{"compound": "the reaction AlI2* → AlI* + I* on Al-terminated NiAl(100)", "method": "harmonic transition-state theory on RPBE//rev-vdW-DF2", "log10 of the backward rate constant in s⁻¹ (300 °C, per site at unit coverages)": 5.5}
{"compound": "reaction Cu(P(CH3)3)(Cp)* → Cu(P(CH3)3)* + (Cp)* on Al/Cu-terminated θ-CuAl2(101)", "method": "harmonic transition-state theory on RPBE//rev-vdW-DF2", "remark": "the saddle has no imaginary mode on a rigid slab", "log10 of the backward rate constant in s⁻¹ (300 °C, per site at unit coverages)": 4.1, "log10 of the reaction probability per collision from the gas (300 °C)": -4.0}
{"compound": "reaction HCOOH* → HCO* + OH* on Ru(0001) precovered with 2.5 acac per nm²", "system": "1.59 nm² cell, acac: acetylacetonate", "method": "harmonic transition-state theory on RPBE//rev-vdW-DF2", "remark": "an adsorbed state may be short-lived", "log10 of the backward rate constant in s⁻¹ (300 °C, per site at unit coverages)": 5.2}
{"compound": "reaction HfCp2N* → HfCp2* + N* on Hf/N-terminated HfN(100)", "method": "harmonic transition-state theory on optB88-vdW//rev-vdW-DF2", "remark": "the same calculation in rev-vdW-DF2 missed its lab check on barriers; the barrier may be far too high, as the path may not begin at the reactant's lowest pose", "log10 of the backward rate constant in s⁻¹ (300 °C, per site at unit coverages)": 8.8}
{"compound": "acetylacetonate release Ir(C2H4)2(acac)* → Ir(C2H4)2* + acac* on iridium (100)", "system": "acac: acetylacetonate", "method": "harmonic transition-state theory on r²SCAN+rVV10//rev-vdW-DF2", "remark": "the same calculation in rev-vdW-DF2 missed its lab check on barriers; a bond is so stretched that an adsorbate may be little more than its pieces; it probably has a faster way to split; DFT didn't follow the whole path", "log10 of the backward rate constant in s⁻¹ (300 °C, per site at unit coverages)": -0.5}
{"compound": "the reaction SiBrI3* → SiI3* + Br* on Si/Ti-terminated C54-TiSi2(131) (axes a < b < c)", "method": "harmonic transition-state theory on rev-vdW-DF2", "remark": "this method missed its lab check on barriers; it probably has a faster way to split; only an estimate, as no saddle converged; a reactant or product has no intact minimum", "log10 of the backward rate constant in s⁻¹ (300 °C, per site at unit coverages)": 0.3}
{"compound": "the reaction HI* → H* + I* on Si-terminated NbSi2(10-12) precovered with 9.8 Si per nm²", "system": "1.53 nm² cell", "method": "harmonic transition-state theory on optB88-vdW//rev-vdW-DF2", "remark": "the same calculation in rev-vdW-DF2 missed its lab check on clean surfaces' barriers; no saddle, as the path falls straight to the products", "log10 of the backward rate constant in s⁻¹ (300 °C, per site at unit coverages)": -0.5, "log10 of the reaction probability per collision from the gas (300 °C)": 0.0}
{"compound": "ALD surface step H2O* + Cl* → HCl* + OH* on Mo(110) with 5.3 nm⁻² of preadsorbed Cl", "system": "surface cell area 1.12 nm²", "method": "harmonic transition-state theory on rev-vdW-DF2", "remark": "this method missed its lab check on clean surfaces' barriers; an adsorbed state may be short-lived; the saddle has no imaginary mode on a rigid slab; the layer rearranges into a higher form than its reference, and a lower one may exist", "log10 of the backward rate constant in s⁻¹ (300 °C, per site at unit coverages)": 11.0}
{"compound": "decomposition of SiHI2* to SiI2* + H* over silicon-terminated Mo3Si(110) with preadsorbed oxygen (5.9 atoms/nm²)", "system": "surface cell area 1.35 nm²", "method": "harmonic transition-state theory on r²SCAN+rVV10//rev-vdW-DF2", "remark": "the same calculation in rev-vdW-DF2 missed its lab check on clean surfaces' barriers; the layer rearranges into a higher form than its reference, and a lower one may exist; an adsorbed state may be short-lived", "log10 of the backward rate constant in s⁻¹ (300 °C, per site at unit coverages)": 10.1}
{"compound": "reaction RhCp(CO)2* → Rh(CO)2* + (Cp)* on Rh(111)", "method": "harmonic transition-state theory on rev-vdW-DF2", "remark": "this method missed its lab check on barriers; a ligand is bound by another atom than usual; it probably has a faster way to split; DFT didn't follow the whole path", "log10 of the backward rate constant in s⁻¹ (300 °C, per site at unit coverages)": 2.5}
{"compound": "the reaction SiI3CH2CHCH2* → CH2CHCH2* + SiI3* on Ni/Si-terminated NiSi(010) (axes b < a < c)", "method": "harmonic transition-state theory on r²SCAN+rVV10//rev-vdW-DF2", "remark": "the same calculation in rev-vdW-DF2 missed its lab check on barriers; an adsorbate has partly split; only an estimate, as no saddle converged", "log10 of the backward rate constant in s⁻¹ (300 °C, per site at unit coverages)": -2.0}
{"compound": "reaction I2* → 2 I* on Mo/Si-terminated tetragonal MoSi2(110)", "method": "harmonic transition-state theory on RPBE//rev-vdW-DF2", "remark": "no saddle, as the path falls straight to the products; a reactant or product has no intact minimum", "log10 of the backward rate constant in s⁻¹ (300 °C, per site at unit coverages)": -2.2}
{"compound": "reaction CoCl2* + Si* → CoCl* + SiCl* on Si-terminated CoSi2(111) precovered with 16.1 Si per nm²", "system": "surface cell area 1.12 nm²", "method": "harmonic transition-state theory on rev-vdW-DF2", "remark": "this method missed its lab check on clean surfaces' barriers; the barrier may be too low, as DFT didn't follow the whole path; DFT didn't follow the whole path", "log10 of the backward rate constant in s⁻¹ (300 °C, per site at unit coverages)": 9.9}
{"compound": "decomposition of adsorbed Al(CH3)3 to adsorbed Al(CH3)2 and CH3 over Al/Rh-terminated RhAl(110) with 15.8 preadsorbed rhodium atoms per square nanometer", "system": "surface cell area 1.01 nm²", "method": "harmonic transition-state theory on RPBE//rev-vdW-DF2", "remark": "an adsorbed state may be short-lived; only an estimate, as no saddle converged; further bonds break past the saddle", "log10 of the backward rate constant in s⁻¹ (300 °C, per site at unit coverages)": 12.4}
{"compound": "the reaction Al(CH3)Cl2* → AlCl2* + CH3* on Co(0001)", "method": "harmonic transition-state theory on rev-vdW-DF2", "remark": "this method missed its lab check on barriers; the barrier may be far too high, as the path may not begin at the reactant's lowest pose; no saddle, as the path falls straight to the products", "log10 of the backward rate constant in s⁻¹ (300 °C, per site at unit coverages)": 10.1, "log10 of the reaction probability per collision from the gas (300 °C)": 0.0}
{"compound": "the reaction Si2H6* → SiH3SiH2* + H* on Co/Si-terminated CoSi(100) precovered with 8.5 Cl per nm²", "system": "1.17 nm² cell", "method": "harmonic transition-state theory on rev-vdW-DF2", "remark": "this method missed its lab check on clean surfaces' barriers; the surface itself rearranges; the layer rearranges into a higher form than its reference, and a lower one may exist", "log10 of the backward rate constant in s⁻¹ (300 °C, per site at unit coverages)": 10.2}
{"compound": "the reaction Ni(CH2CHCH)* → Ni* + CH2CHCH* on Ni-terminated δ-Ni2Si(100) (axes b < a < c) precovered with 8.6 SiCl per nm²", "system": "1.05 nm² cell", "method": "harmonic transition-state theory on optB88-vdW//rev-vdW-DF2", "remark": "the same calculation in rev-vdW-DF2 missed its lab check on clean surfaces' barriers; the layer rearranges into a lower form than its reference; the surface itself rearranges; the layer rearranges into a higher form than its reference, and a lower one may exist; the layer has a lower arrangement that the search missed; the barrier may be far too high, as the path may not begin at the reactant's lowest pose; the saddle has no imaginary mode on a rigid slab", "log10 of the backward rate constant in s⁻¹ (300 °C, per site at unit coverages)": 6.9}